Simulation summary

melt-quenched amorphous GeTeSeS (atomic ratio Ge:Te:Se:S = 13:8:53:26)
functional: r²SCAN+rVV10
remark: a learned potential made the glass; this method failed its lab check; its conductivities tend to be low
κAF(600 K): 0.119 W m⁻¹ K⁻¹

melt-quenched amorphous Zr–Y–Hf–O (24.2 at.% Zr, 7.3 at.% Y, 3.1 at.% Hf and 65.5 at.% O)
functional: r²SCAN+rVV10
remark: a learned potential made the glass; this method failed its lab check; its conductivities tend to be low
κAF(100 K): 0.478 W m⁻¹ K⁻¹
κAF(150 K): 0.679 W m⁻¹ K⁻¹
κAF(200 K): 0.820 W m⁻¹ K⁻¹
κAF(250 K): 0.916 W m⁻¹ K⁻¹
κAF(400 K): 1.06 W m⁻¹ K⁻¹
κAF(500 K): 1.11 W m⁻¹ K⁻¹

melt-quenched amorphous Si–B–Ba–O–N (20.4 at.% Si, 11.6 at.% B, 8 at.% Ba, 47.4 at.% O and 12.6 at.% N)
functional: r²SCAN+rVV10
remark: a learned potential made the glass
harmonic heat capacity at 100 K: 0.228 J/g·K
harmonic heat capacity at 150 K: 0.329 J/g·K
harmonic heat capacity at 200 K: 0.415 J/g·K
harmonic heat capacity at 250 K: 0.489 J/g·K
harmonic heat capacity at 300 K: 0.551 J/g·K
harmonic heat capacity at 400 K: 0.647 J/g·K

amorphous In73Zn27 oxide
functional: r²SCAN+rVV10
remark: a learned potential made the glass
density: 6.57 g/cm^3

melt-quenched amorphous Ta–Ti–Nb–Si–O (16 at.% Ta, 8.4 at.% Ti, 3.3 at.% Nb, 2.4 at.% Si and 69.9 at.% O)
functional: r²SCAN+rVV10
remark: a learned potential made the glass; this method failed its lab check; its conductivities tend to be low
κAF(600 K): 0.923 W m⁻¹ K⁻¹

amorphous Si56B29Al15 oxynitride with 30% N
functional: r²SCAN+rVV10
remark: a learned potential made the glass
density: 2.376 g/cm^3
tensile modulus: 95.005 GPa
average cation CN: 3.690
average bond length: 1.625 Å
formation energy relative to the pure elements: -2.234 eV/atom

melt-quenched amorphous GeAsTeSe (atomic ratio Ge:As:Te:Se = 17:39:39.2:4.8)
functional: r²SCAN+D3
remark: a learned potential made the glass
energy of formation (E_form): 0.081 eV/atom

melt-quenched amorphous Si–La–Mg–O (15.2 at.% Si, 13.3 at.% La, 10.5 at.% Mg and 60.9 at.% O)
functional: a learned potential
density: 4.211 g/cm^3
total atomic number density: 72.385 atoms/nm³
average cation coordination: 5.384

melt-quenched amorphous Si–Ti–O–N (33.3 at.% Si, 1.8 at.% Ti, 54.5 at.% O and 10.4 at.% N)
functional: a learned potential
density: 2.432 g/cm^3
total atomic number density: 71.877 atoms/nm³
average cation coordination: 4.017

melt-quenched amorphous Hf–La–Ta–Ti–O (17.9 at.% Hf, 8.1 at.% La, 5.4 at.% Ta, 2.4 at.% Ti and 66.2 at.% O)
functional: r²SCAN+rVV10
remark: a learned potential made the glass
density: 8.045 g/cm^3
tensile modulus: 118.747 GPa
average cation CN: 6.461
average bond length: 2.189 Å
formation energy relative to the pure elements: -3.615 eV/atom

melt-quenched amorphous WSiN (atomic ratio W:Si:N = 36:14:50)
functional: r2SCAN meta-GGA
remark: a learned potential made the glass
density: 10.2 g/cm^3

amorphous HfAl2O5, In on Hf's site, mean over sites
functional: HSE06 hybrid DFT
remark: this method failed its lab check; a learned potential made the glass
(3-/-) thermodynamic transition level above the valence band edge: 4.74 eV
(3-/-) thermodynamic transition level below the conduction band edge: 0.99 eV